Simulation summary

With DFT-r2SCAN, we obtain for In2ZnY [P4/nmm, No. 129] an E_f of -0.4 eV atom⁻¹.